Task: estimate the r2SCAN meta-GGA result for a CaMn2Ge2(103) slab (I4/mmm).
Answer: surface energy per unit area 0.99 J/m^2

Task: estimate the r2SCAN meta-GGA result for a Ba3CoNb2O9(0001) slab (P-3m1).
Answer: surface energy per unit area 0.99 J/m^2

Q: What does r2SCAN meta-GGA give for a LiMgIn(10-13) slab (P6_3/mmc)?
A: The surface energy per unit area is 0.69 J/m^2.

Task: estimate the r2SCAN meta-GGA result for a Hf2TcAl(210) slab (Fm-3m).
Answer: surface energy per unit area 2.15 J/m^2

Task: estimate the r2SCAN meta-GGA result for a Hf2CuSi2(110) slab (P4/mbm).
Answer: surface energy per unit area 1.88 J/m^2

Task: estimate the r2SCAN meta-GGA result for the (001) surface of Cu4Au3Al2 (P-1).
Answer: surface energy per unit area 0.98 J/m^2

Q: What does r2SCAN meta-GGA give for an arsenopyrite-type IrN2(100) slab?
A: The surface energy per unit area is 1.77 J/m^2.

Task: estimate the r2SCAN meta-GGA result for a ZrMoSi(210) slab (Pnma).
Answer: surface energy per unit area 2.24 J/m^2

Q: What does r2SCAN meta-GGA give for the (110) surface of InGa7O12 (P-1)?
A: The surface energy per unit area is 0.61 J/m^2.

Q: What does r2SCAN meta-GGA give for a SrSnTeO6(0001) slab (P312) (remark: may be polar)?
A: The surface energy per unit area is 2.09 J/m^2.

Q: What does r²SCAN+rVV10 give for a Ca2CoO3(001) slab (Immm)?
A: The surface energy per unit area is 1.08 J/m^2.

Task: estimate the r²SCAN+U result for the (110) surface of Ba3CrO6 (Cmc21) (no spin).
Answer: surface energy per unit area 0.25 J/m^2

Q: What does r2SCAN meta-GGA give for the (101) surface of RuIr2 (Immm)?
A: The surface energy per unit area is 2.63 J/m^2.

Q: What does r2SCAN meta-GGA give for a Na4GaAl2Si3O12Cl(010) slab (Cc)?
A: The surface energy per unit area is 1.03 J/m^2.

Task: estimate the r2SCAN meta-GGA result for a Be2GeSiAs4(110) slab (I-4).
Answer: surface energy per unit area 0.96 J/m^2

Task: estimate the r2SCAN meta-GGA result for a Lu3Al(20-21) slab (P6_3/mmc).
Answer: surface energy per unit area 1.18 J/m^2